Computed values

The (100) surface of GaAl3BAs5 [Imm2] (3.9 Å film) was studied in PBEsol, where its ionization energy equals 5.24 eV. Within optPBE-vdW, the (100) surface plane of CsRbSb2S4 [C2] (thickness t = 19.7 Å) is found to have an ionization energy of 4.72 eV. A 2D slab of CaGe2As2 [R-3m] (1 ML) was studied in HSEsol, where its ionization energy equals 4.80 eV. A (10-10) film of Na3Ba3AsSb2 (about 7 Å thick (on the ordered crystal's own axes), with Ca for the outermost Ba) was studied in mBEEF, where its ionization energy equals 3.77 eV. The (11-20) surface plane of Al4NP3 [R3m] (thickness t = 9.2 Å) was studied in BEEF-vdW, where its ionization energy equals 5.80 eV. Within HSE06, the (100) surface plane of NaLiTe [P4/nmm] (thickness t = 11.2 Å) is found to have an ionization energy of 5.13 eV. Within HSE06, an oxygen substitutional on fluorine (O_F) (site 2 of 6) in a sheet of ZnBi2F12 (2.78% O doping) is found to have an ionization energy of 11.43 eV. Within PBEsol, the (100) surface plane of SrAl2Te4 [I422] (thickness t = 4.1 Å) is found to have an ionization energy of 5.44 eV. Within HSE06, the (010) surface plane of SnSi2Ge3 [Cmc2_1] (H-terminated 10.5 Å slab) is found to have an ionization energy of 4.09 eV. Within r²SCAN, the (010) surface plane of Tl5BiTe4 [C2/m] (thickness t = 9.0 Å) is found to have an ionization energy of 4.48 eV. A sheet of TeO3 [C2/m] (1 layer) was studied in TASK, where its ionization energy equals 9.75 eV. Within HSE06, the (100) surface plane of Rh2O3(II)-type Ga2O3 (thickness t = 11.0 Å) is found to have an ionization energy of 7.51 eV. A 2D slab of BiScTe3 [R3m] (1 ML) was studied in mTASK (remark: doubtful), where its ionization energy equals 5.31 eV. Within PBEsol, the (100) surface plane of SrCu2SiS4 [I-42m] (thickness t = 9.2 Å) is found to have an ionization energy of 4.90 eV. The (010) surface plane of WSnS3Te [Imm2] (thickness t = 8.7 Å) was studied in vdW-DF2, where its ionization energy equals 4.85 eV. Within r2SCAN-L, the (11-20) surface plane of InAlSe2 [R3m] (thickness t = 9.3 Å) is found to have an ionization energy of 4.90 eV. The (100) surface plane of KAg2VO4 [I-42m] (thickness t = 11.6 Å) was studied in PBEsol, where its ionization energy equals 5.10 eV. Within r2SCAN+D3(BJ)+SOC, a 2D slab of Ta3TeI7 [P6_3mc] (1 ML) (remark: doubtful) is found to have an ionization energy of 5.30 eV. The (010) surface plane of Ca2ZrO4 [Pbam] (thickness t = 19.6 Å) was studied in r²SCAN, where its ionization energy equals 5.07 eV. Within HISS+SOC, the (010) surface plane of PbSn2Te3 [Immm] (thickness t = 6.3 Å) is found to have an ionization energy of 4.39 eV. Within PBEsol, the (110) surface of Sc2InAlN4 [P4/mmm] (4.4 Å film) is found to have an ionization energy of 3.91 eV. Within PBEsol, the (010) surface plane of FeGeOS [P2_12_12_1] (thickness t = 3.6 Å) is found to have an ionization energy of 4.59 eV. The (010) surface of SrW2O6 [C2/m] (4.4 Å film) was studied in PBEsol, where its ionization energy equals 6.38 eV. Within PBEsol, the (11-20) surface of La2PAs [R-3m] (4.3 Å film) is found to have an ionization energy of 3.50 eV. Within HSE06, a sheet of MoTlOI4 [C2] (1 layer) (remark: not the ground state) is found to have an ionization energy of 6.32 eV. Within PBEsol, the (100) surface plane of perovskite LuGaO3 (thickness t = 5.5 Å) is found to have an ionization energy of 5.84 eV. Within PBEsol, a 2D slab of As2O3 is found to have an ionization energy of 6.13 eV. Within HSE06, the (110) surface of LaNiBi [F-43m] (11.7 Å film) is found to have an ionization energy of 3.51 eV. Within r²SCAN, a sheet of PdSnSe4 [C2/m] (1 layer) is found to have an ionization energy of 5.89 eV. The (010) surface plane of RbLiO [Pnma] (thickness t = 8.7 Å) was studied in PBEsol, where its ionization energy equals 2.74 eV. The (100) surface plane of Cs3TaO4 [I-42m] (thickness t = 6.1 Å) was studied in r2SCAN+D3(BJ)-ATM, where its ionization energy equals 4.03 eV. The (010) surface plane of CsThS2F [P2_1/m] (thickness t = 8.4 Å) was studied in HSE12, where its ionization energy equals 5.41 eV.